First-principles data

| crystal | case | theory | Sc-centred 4s character of the orbital holding the additional electron in the structurally relaxed anion [%] | Sc-centred 3d character of the orbital holding the additional electron in the structurally relaxed anion [%] | added-electron orbital character not attributable to occupied free-atom shells (geometry-optimized anion) [%] | rms radius of the anion orbital holding the extra electron after geometry relaxation [Å] |
|---|---|---|---|---|---|---|
| gaseous Sc(NH2)(OiPr)2 | name: amidodiisopropoxoscandium | ωB97M-V//ωB97X-D3(BJ) | 38 | 29 | 30 | 2.7 |